Simulation summary

monoclinic Ba2 In3 Mg1 (space group No. 8) was studied in DFT (PBEsol), where its N(E) within ~0.2 eV of E<sub>F</sub> equals 0.576 states/eV per atom, its G<sub>H</sub> equals 20.42 GPa, its Young's modulus (Voigt–Reuss–Hill average) equals 50.74 GPa, its ν<sub>VRH</sub> equals 0.243, its v<sub>L</sub> (polycrystal) equals 3.265 km s⁻¹ and its aggregate shear-wave velocity V<sub>S</sub> equals 1.903 km s⁻¹.
Within DFT (PBEsol), orthorhombic Nb1 Ni2 (space group No. 63) (biaxially strained by +1.6% in the (001) plane, cell otherwise fixed) is found to have a N(E) within ~0.2 eV of E<sub>F</sub> of 0.774 states/eV per atom, an elastic strain energy of 10.35 meV per atom and an average of the two in-plane principal stresses (tension taken as positive) of 7.636 GPa.
Within DFT (PBEsol), hexagonal dihafnium sulfide (Hf<sub>2</sub>S) (space group No. 194) (biaxially strained by +2.4% in the (10-10) plane, cell otherwise fixed) (remark: doubtful) is found to have a N(E) within ~0.2 eV of E<sub>F</sub> of 0.515 states/eV per atom.
Within DFT (PBEsol), fluorite-type platinum dialuminide (space group No. 225) (-2.4% uniaxial strain parallel to [111]) is found to have a N(E) within ~0.2 eV of E<sub>F</sub> of 0.392 states/eV per atom, an average band velocity magnitude at E<sub>F</sub> of 9.852 10⁵ m/s, an elastic strain energy of 3.834 meV per atom and a stress along the uniaxial loading direction (positive for tension) of -2.949 GPa.
monoclinic Ag1 In3 La2 (space group No. 8) was studied in DFT (r2SCAN), where its N(E) within ~0.2 eV of E<sub>F</sub> equals 0.667 states/eV per atom, its direction-averaged ω<sub>p</sub> equals 2.431 eV and its directionally averaged resistivity–mean free path product equals 29.44 10⁻¹⁶ Ω m².
Within SCAN+rVV10, tetragonal Ir3 Ni1 Si2 (space group No. 115) is found to have a N(E) within ~0.2 eV of E<sub>F</sub> of 0.543 states/eV per atom.
Within DFT (LDA), rhombohedral C1 O1 Zr2 (space group No. 160) (lattice parameters set to Ti<sub>2</sub>CO values) is found to have a N(E) within ~0.2 eV of E<sub>F</sub> of 0.150 states/eV per atom and an average band velocity magnitude at E<sub>F</sub> of 5.680 10⁵ m/s.
tetragonal Al1 Ru4 Ti5 (space group No. 123) was studied in DFT (r2SCAN), where its N(E) within ~0.2 eV of E<sub>F</sub> equals 0.483 states/eV per atom.